Computed values

Crystal  Space group  System  Theory  Remark  Result
bare amorphous Al2O3  -  one impact of a neutral 50 eV Ar atom, incident along the normal, aimed at a point 0.1 Å from the highest Al atom, on a line that passes 0.10 Å from Al 0.5 Å below the top and 1.69 Å from O at the top, slab at 0 K, depths below the host's highest atom, negative above it  r2SCAN molecular dynamics  one trajectory, not a mean; a learned potential made the glass  depth z of the projectile 39.1 fs into the simulation -0.42 angstrom; depth z of the projectile 65.2 fs into the simulation -0.68 angstrom; depth z of the projectile 89.1 fs into the simulation -0.99 angstrom; depth z of the projectile 113.2 fs into the simulation -1.34 angstrom; depth z of the projectile 136.3 fs into the simulation -1.69 angstrom
cubic MgSe8Zn7  F-43m  Re-on-Mg substitution (Re_Mg), an ordered alloy  DD-RSH-CAM  -  lowest thermodynamically stable charge state 0.00 e
polar orthorhombic (Pca21) Hf0.5Zr0.5O2 with Lu on 6.25% of the cation sites and compensating vacancies on 1.56% of the O sites  -  clamped to the polar phase's (111) plane at -2% biaxial strain, in its own lowest orientation, one quasi-random Hf15Zr15Lu2O63 cell  r2SCAN+rVV10  -  V per cation 33.02 Å^3; σ_in-plane, mean (+ tensile, − compressive) -7.9 GPa
polar Pca2₁ phase of HfO2 with 6.25 cat.% La and 6.25 cat.% Ta  -  (001) film at 0% biaxial strain, one quasi-random Hf28La2Ta2O64 cell, uniform polarization reversal through the tetragonal structure  LDA  not checked against measurements; the tetragonal structure is distorted  polarisation switching barrier 52.6 meV per formula unit; E_reversed − E_initial (dopants fixed in place) -6.2 meV per formula unit; ½ΔP on switching, c-axis component 54.2 μC/cm2
hexagonal B2Ta  P6/mmm  Ti diffusing by the vacancy mechanism, on Ta's site, paired with a vacancy of Ta  PBEsol on r2SCAN geometries  not checked against measurements; activation energies built on it missed their lab check  migration barrier within the (001) plane 6.53 eV; upper limit on the migration energy for diffusion in all three dimensions 8.83 eV; highest transition-state energy among the impurity hops, referenced to the ground-state impurity–vacancy complex 5.41 eV
H at an interstitial site in amorphous In-Ga oxide (In:Ga = 1:2 at. ratio)  -  180-atom sample no. 2, Fermi level at the conduction band minimum, against ½H2  r2SCAN  a learned potential made the glass; the activation energy is too high, to judge by measurements  formation energy of the most stable site plus percolation barrier for migration, charge +1 0.28 eV
amorphous In-Zn oxide (In:Zn = 1:3)  -  O atom (bonded to 1 In and 3 Zn; 3.04 Å from the defect) at an O vacancy (charge +2; the missing O was bonded to 2 In and 2 Zn; nearest metals Zn at 2.3 Å, Zn at 2.4 Å, In at 2.5 Å, In at 2.6 Å and Zn at 2.9 Å)  r2SCAN  such values missed their lab check; a learned potential made the glass; the sign means little, as η is near 1  ¹⁷O NMR quadrupolar coupling parameter C_Q -2.26 MHz; electric field gradient asymmetry parameter 0.99
CuAu-I ordered As2GaIn  -  pair made of a Be-on-Ga substitution and a Te-on-As substitution (Be_Ga–Te_As), In and Ga in alternate (001) planes (the real alloy is mostly random), charge 0, Cs symmetry, local vibrational mode: the 2nd highest of 3  r2SCAN  -  ν_harm 460 1/cm; harmonic vibrational frequency (64-site supercell, single k-point) 448 1/cm
(-111) surface of monoclinic HfO2, hydroxylated with 2.3 terminal and 2.3 bridging OH per nm²  -  reaction O-H* + O-GaMe2* → (O)2GaMe* + CH4 (later ligand exchange; following O-H* + GaMe3 → O-GaMe2* + CH4; the grafted Ga is bonded to one O and one OH of the surface), 1.31 nm² cell  r2SCAN+rVV10  -  energy of the slab's highest occupied state with respect to vacuum after reaction and desorption of any gaseous byproduct -6.39 eV; vacuum-referenced LUMO level of the slab after the step and desorption of any gaseous product -1.95 eV; outward dipole of the supercell after the reaction and removal of any gaseous by-product, minus that of the pre-reaction surface 0.13 e Å
cubic diamond (C)  -  Hf on a lattice site (Hf_C), charge +1, spin 1/2, about Cs symmetry, nucleus: Hf with 12 C at 1.89 to 2.66 Å, part of the defect, 1.89 Å from the atom with the most spin  HSE06  hardly checked against measurements for such a metal; the orbital term is left out, and may be large; the isotropic part lacks core polarization  ¹⁷⁷Hf principal hyperfine coupling constant (smallest in magnitude) 18.1 MHz; ¹⁷⁷Hf principal hyperfine coupling constant (middle by magnitude) -69.6 MHz; ¹⁷⁷Hf A-tensor eigenvalue of largest magnitude -88.0 MHz
wurtzite OZn  P6_3mc  pair made of a Li-on-Zn substitution and a Li-on-Zn substitution (Li_Zn–Li_Zn), in its lowest form at each charge  HSEsol  the pair may not be bound; not checked against measurements  lowest eigenvalue of the elastic dipole tensor in charge state -2, with the Fermi level at the VBM (positive for lattice expansion) -6.2 eV; intermediate principal double-force moment of the defect (elastic dipole, positive = expansive), charge -2, Fermi level at the top of the valence band -6.0 eV; maximum principal elastic dipole, charge -2, E_F − E_VBM = 0 (positive for expansion) -5.4 eV
cubic AsGa  -  pair made of a Te-on-As substitution and an As vacancy (Te_As–V_As), net spin 0 μB at charge +2 and 1 μB at charge +1  DD-r2SCAN  one charge is never the lowest (negative U); one vibration describes it poorly; from an extrapolated curve; such barriers missed their lab check, and real ones can be far lower  classical electron capture barrier at charge +2 from the configuration coordinate diagram 0.08 eV
additional S atom in a-Ti35Si22N43  -  in one cell, at the highest saddle of the easiest endless path, with nearby atoms Ti 2.29, Ti 2.30, Si 2.39, Ti 2.46, Si 2.59 Å away, without zero-point energy  PBEsol on rescaled r2SCAN geometries  not checked against measurements; for H in metallic glasses such barriers are mostly above the measured ones; a learned potential made the glass  E_a per atom for permeation from triplet S2(g) 0.51 eV
a-In-Zn-O (cation ratio In:Zn = 2:1)  -  In atom (bonded to 5 O; 3.92 Å from the defect) at an O vacancy holding one H (charge +1; as H on metal; the missing O was bonded to 2 In and 2 Zn; nearest metals Zn at 2.2 Å, Zn at 2.3 Å, In at 2.3 Å, In at 2.6 Å and In at 3.0 Å)  HSE06 on r2SCAN geometries  such values missed their lab check, which had only other elements; a learned potential made the glass  ¹¹⁵In NQCC (C_Q) -281 MHz
a-In–Ga–Zn–O with cation ratio In:Ga:Zn = 1:4:1  -  O atom (neighbours Ga at 1.80 Å (which has 4 O), Zn at 1.91 Å (4 O), In at 2.39 Å (5 O)), defect-free, quenched sample 8, 1 eV broadening, energy scale calibrated to ZnO's measured peak  r2SCAN with a full core hole  not checked against measurements; a learned potential made the glass  absolute height of the 1st of 5 peaks in the oxygen K-edge absorption spectrum 0.94 Mb; σ_peak (O K-edge, 2nd of 5 peaks) 0.94 Mb; O K-edge XANES intensity at the top of peak 3 of 5 (as a cross section) 0.67 Mb; O K-edge NEXAFS peak height (absolute cross section, 4th of 5 peaks) 0.44 Mb; O K-edge NEXAFS peak height (absolute cross section, 5th of 5 peaks) 0.42 Mb
NH2NH adsorbed on Ru(0001) precovered with 2.9 PF3 per nm²  -  1.02 nm² cell  rev-vdW-DF2  this method missed its lab check on clean surfaces  ΔE_f [NH3(g)/H2(g) reference] -0.13 eV; change in adsorption energy relative to the clean surface (positive = weaker binding) -0.17 eV
Ir(cod)Cp/purge/H2/purge cycle for thermal ALD of Ir on Ir(211)  -  doses: 10 Pa for 2 s then 100 Pa for 10 s, with 5 s purges, cod: 1,5-cyclooctadiene  a mean-field microkinetic model on rev-vdW-DF2 (worse than guessing on published processes)  this model missed its lab check; every site acts as a step edge in the model; the precursor already loosens a ligand as it lands; the model has no sink for the precursor's carbon, so any that stays limits growth; rests on which adsorbates are assumed to crowd each other; the precursor may go on decomposing, so the real window may end far lower; the film may be impure  lower limit of the ALD temperature window (scanned from 50 to 400 °C) 275 °C
polar o-phase (Pca21) ZrO2 (100) film with 6 layers of metal ions and vacuum on both sides  -  polar axis c, 1×2 cell, bare, doped with 2 In for Zr and 1 O vacancy per 51 Å² cell, dopants in the second cation layer  LDA on r2SCAN+rVV10 geometries  not checked against measurements  In incorporation energy per In (bixbyite In2O3 in, monoclinic ZrO2 out) 0.556 eV per In; change in vacuum-level discontinuity on dopant incorporation (surface near the dopants minus remote surface) 0.16 eV
parallel bilayer of GaSe-type AlSe on HfSe2 midway between AbC AbbA and AbC BccB stacking  -  sites lettered from the bottom, anions in capitals, strained to a common lattice  LDA  not checked against measurements  energy relative to AbC AbbA stacking 24.54 meV per unit cell; vertical distance between the nearest atomic planes of adjacent layers 3.159 angstrom; electrostatic potential difference (vacuum above minus vacuum below) 117.2 mV
SiH2Cl2* dissociation into SiH2Cl* and Cl* on Si-terminated TaSi2(10-12) with 7.9 preadsorbed Br atoms per nm²  -  1.53 nm² cell  RPBE//rev-vdW-DF2  the layer has a lower arrangement that the search missed; the surface itself rearranges; the layer rearranges into a higher form than its reference, and a lower one may exist; may include a further rebuilding of the surface; only an estimate, as no saddle converged  apparent activation energy relative to the gas-phase reactant 3.64 eV
amorphous Y2O3  -  one H2 molecule, at one cell's bottleneck, in a ring of 5 Y and 5 O atoms, centred 1.3 Å from the nearest atom of the undisturbed glass, closest contact H to O 1.81 Å  PBE0-D3(BJ) on r2SCAN+rVV10 geometries  not checked against measurements; a learned potential made the glass; bonds of the glass change; for the intact gas, which may also react with the glass  overall permeation barrier along the optimal minimum-energy path (MEP) through the glass, referenced to the isolated gas species 1.35 eV; diffusion activation energy E_D (maximum along the most favourable pathway through the glass, measured from the most stable site) 1.47 eV
zinc-blende CdTe  F-43m  As on Te's site next to a vacancy of Te, in its lowest form at each charge  HSE06  not checked against measurements  charge-state +1 relaxation volume, Fermi level pinned to the valence band edge 17.4 Å^3; relaxation volume in charge state +1 with the Fermi level at the conduction band minimum 31.2 Å^3; lower bound over defect orientations of the formation energy change per unit tensile biaxial strain in the (001) plane, charge +1, Fermi level at VBM -32 meV/%; maximum dE_f/dε over defect orientations for biaxial tensile strain in the (001) plane, q = +1, E_F at the VBM -30 meV/%; minimum ∂E_form/∂ε over orientations, uniaxial tension along [110] with lateral relaxation, charge state +1, Fermi level at E_v -17 meV/%; maximum strain derivative of the defect formation energy over orientations, uniaxial tension along [110], charge state +1, Fermi level at the VBM -14 meV/%
trigonal Al3Pd2  P-3m1  decohesion between adjacent (11-20) planes, D513 structure, cut between atomic planes 2.11 Å apart, with Pd and Al outermost on both sides  r2SCAN+rVV10 on r2SCAN geometries  not checked against measurements  relaxed W_sep (1×1 cell, total for the two surfaces) 3.43 J/m²; unrelaxed work of separation (both surfaces combined) 3.52 J/m²; rigid-block cohesive strength estimated at the separation of maximum traction in r2SCAN 21.5 GPa
cubic Al  Fm-3m  Al-site Ir impurity at the 60° dislocation (b = 1/2⟨110⟩), Burgers vector 1/2⟨110⟩, line along ⟨110⟩, glide plane (111), one defect per 8.5 Å of line  r2SCAN on PBEsol geometries  this method missed its lab check  binding energy to the dislocation (positive = attractive) 0.29 eV